Simulation summary

| compound | system | theory | remark | electron affinity (from the bulk band edge, mean of both faces) [eV] |
|---|---|---|---|---|
| a free-standing (001) film of 6 cation layers cut from tetragonal (P42/nmc) HfO2 | indexed on a 3.6 × 3.6 × 5.2 Å cell, bare | HSE06 on r²SCAN+rVV10 geometries | not checked against measurements; the k-mesh can miss a band edge | 2.79 |